Q: What does r2SCAN+rVV10 give for In2Te5 [I4/m] (T = 300 K)?
A: The median mean free path of heat carriers is 50 nm, the median speed of heat-carrying phonons is 1.4 km/s and the τ_median of heat-conducting phonons is 36 ps.

Task: estimate the DFT (r2SCAN) result for SmCsO2 [P63/mmc].
Answer: total (electronic + ionic) dielectric constant 18.1

Q: What does DFT (r2SCAN) give for BaRhP2O8 [C2/m] (T = 300 K)?
A: The 100 × F_cubic/F_harmonic at classical thermal displacements is 14, the Γ_4ph as a percentage of Γ_total for heat-carrying phonons is 21 and the percentage of lattice thermal conductivity from wave-like tunnelling is 9.

Q: What does r2SCAN+rVV10 give for Ca2SrBa3Te6 [C2/m]?
A: The u_rms(Ca) along a at 298 K is 0.115 Å, the rms vibrational amplitude of Ca in the b direction at 298 K is 0.118 Å, the rms displacement of Ca along c at 298 K is 0.115 Å, the u_rms(Te) along a at 298 K is 0.108 Å, the rms vibrational amplitude of Te in the b direction at 298 K is 0.108 Å and the rms displacement of Te along c at 298 K is 0.107 Å.

Task: estimate the HSE06 + SOC result for n-type carriers in Ba3BN3 [P4/mmm].
Answer: Seebeck coefficient S at T = 600 K and doping concentration 1e+18 cm⁻³ -504 μV K⁻¹, Seebeck coefficient S at T = 600 K and doping concentration 1e+19 cm⁻³ -308 μV K⁻¹, Seebeck coefficient S at T = 600 K and doping concentration 1e+20 cm⁻³ -135 μV K⁻¹ and Seebeck coefficient S at T = 600 K and doping concentration 1e+21 cm⁻³ -75 μV K⁻¹

Q: What does r2SCAN+U give for MoWFe2Ba4O12 [C2]?
A: The phonon free energy F_ph(50 K) is 56 meV per atom, the phonon free energy F_ph(100 K) is 53 meV per atom, the phonon free energy F_ph(200 K) is 41 meV per atom, the phonon free energy F_ph(298 K) is 21 meV per atom, the phonon free energy F_ph(600 K) is -80 meV per atom and the phonon free energy F_ph(1000 K) is -270 meV per atom.

Q: What does r2SCAN+U and HSE06 give for Cs3MnF7 [P4/mbm]?
A: The optical permittivity ε_opt is 2.34, the ionic dielectric constant ε_ion is 5.58, the RI is 1.53, the Δn is 0.016, the sub-bandgap reflectance is 0.044 and the electronic dipole polarizability is 16.0 Å³ per formula unit.

Task: estimate the r2SCAN+rVV10 and PBEsol+U result for AgCrP2Se6 [C2] (remark: signs depend on the cell's orientation).
Answer: e14 0.01 C m⁻², e16 0.05 C m⁻², e21 0.06 C m⁻², e22 -0.05 C m⁻², e23 -0.02 C m⁻² and e25 -0.01 C m⁻²

Task: estimate the r2SCAN+rVV10 and r2SCAN result for K2P3 [Fddd].
Answer: mean LO phonon frequency ω_LO 21 meV

Task: estimate the r2SCAN+rVV10 result for PbBrCl [Pnma] (remark: without LO-TO splitting).
Answer: highest phonon wavenumber at q = 0 (without LO–TO splitting) 199 cm^-1

Q: What does r2SCAN+U give for La3YFe4O12 [Pm] (at 600 K)?
A: The 50% thermal conductivity accumulation frequency at 100 nm grain size is 65 cm^-1 and the 90% thermal conductivity accumulation frequency at 100 nm grain size is 281 cm^-1.

Q: What does HSE06 + SOC give for mobile holes (h⁺) in Al2Sr3As4 [C2/c]?
A: The Seebeck coefficient S at T = 600 K and doping concentration 1e+18 cm⁻³ is 486 μV K⁻¹, the Seebeck coefficient S at T = 600 K and doping concentration 1e+19 cm⁻³ is 292 μV K⁻¹, the Seebeck coefficient S at T = 600 K and doping concentration 1e+20 cm⁻³ is 125 μV K⁻¹ and the Seebeck coefficient S at T = 600 K and doping concentration 1e+21 cm⁻³ is 34 μV K⁻¹.

Q: What does DFT (r2SCAN) give for ZnCu2GeTe2S2 [C2] (remark: signs depend on the cell's orientation)?
A: The e14 is -0.07 C m⁻², the e16 is 0.06 C m⁻², the e21 is 0.08 C m⁻², the e22 is 0.02 C m⁻², the e23 is -0.01 C m⁻² and the e25 is -0.10 C m⁻².

Q: What does DFT (r2SCAN) give for WPdBaO6 [P312] (T = 300 K)?
A: The median mean free path of heat carriers is 17 nm, the median speed of heat-carrying phonons is 2.3 km/s and the τ_median of heat-conducting phonons is 7.7 ps.

Task: estimate the DFT (r2SCAN) result for CaMgF4 [C2/c].
Answer: phonon cutoff frequency 583 cm^-1, zone-center wavenumber ν_LO of the highest longitudinal mode 583 cm^-1, mean vibrational frequency 288 cm^-1, Debye temperature from the first moment of the phonon density of states 553 K, largest frequency gap in the phonon band structure 0 cm^-1 and ZPE 53.6 meV per atom

Task: estimate the r2SCAN + SOC result for electrons in K2SO4 [Pnma].
Answer: Seebeck coefficient S at T = 600 K and doping concentration 1e+18 cm⁻³ -498 μV K⁻¹, Seebeck coefficient S at T = 600 K and doping concentration 1e+19 cm⁻³ -303 μV K⁻¹ and Seebeck coefficient S at T = 600 K and doping concentration 1e+20 cm⁻³ -127 μV K⁻¹